Simulation summary

LAK predicts that the (110) surface of zinc-blende AlAs in F-43m (4.1 Å film) has an electron affinity of 3.5 eV. In the lab, AlAs (F-43m) shows an electron affinity of 3.5 eV (300 K). LDA predicts that Ga_Ge (next to 5 Si, 2 Ta and 3 W) in TaWGe2Si2 in Amm2 (sublattice concentration 1/12) has a density of states within about 0.4 eV of the Fermi level of 0.282 states/eV per atom. PBEsol gives a (11-20)-oriented PdHfO3 surface in R-3 (film 5.5 angstroms in thickness) (remark: doubtful: the cells may differ in a second way, such as a distortion that only some of them made, so their differences needn't come from the stated change) an electron affinity of 5.1 eV. r2SCAN gives the (001) surface of RhGe in Pnma (12.9 Å film) a density of states within about 0.2 eV of the Fermi level of 0.385 states/eV per atom. PBE predicts that a (11-20)-oriented GeSiCSn surface in P3m1 (film 3.7 angstroms in thickness) has an electron affinity of 4.1 eV. r2SCAN predicts that TiTaSi2 in P-6m2 has a density of states within about 0.2 eV of the Fermi level of 0.378 states/eV per atom and a mean Fermi velocity of 7.292 10⁵ m/s. rVV10 predicts that P_Te (3-fold site) in In3Te4 in R-3m (sublattice concentration 1/16) has a substitution energy of 1.0 eV. HSE06@PBE predicts that a (010)-oriented ordered Mg0.6Zn0.4O surface in Immm (film 4.2 angstroms in thickness) has an ionization potential of 6.5 eV. PBEsol gives a neutral Si vacancy (site 3 of 9) in Si9C in R3m (40-atom cell) a density of states within about 0.4 eV of the Fermi level of 0.147 states/eV per atom. PBE predicts that the (110) surface of LiI in Fm-3m (4.3 Å film) has a calculated smallest direct gap of 3.929 eV. Measurements on bulk LiI (Fm-3m) find a band gap of 6.0 eV. MEAM (force field) gives a (001)-oriented Ni surface (film 3.5 angstroms in thickness) a surface energy of 1.9 J/m². In experiments on Ni (Fm-3m), the mean surface energy is 2.28 J/m². r2SCAN predicts that a neutral Si vacancy in Si2CN4 in Aea2 (28-atom cell) has a net spin moment of the cell of 4 μB and a largest spin moment on one atom of 0.629 μB. PBE predicts that La2Pt3AuSi4 in Amm2 (remark: doubtful: it includes the strain energy of another functional's geometry) has an energy of formation of -0.9 eV per atom. LAK predicts that a (11-20)-oriented AlN surface (film 9.3 angstroms in thickness) has a calculated smallest direct gap of 3.553 eV. Experiment gives bulk AlN (P63mc) a band gap of 6.02 eV. PBE gives a (010)-oriented TiMo4 surface in Fmmm (film 9.0 angstroms in thickness) a calculated band gap of 0.0 eV. MACE-MPA-0 (machine-learned potential) gives Te_Nb^0 in Nb3Te4 in P63/m (niobium-rich, 28 atoms/cell) a defect formation energy of 3.2 eV.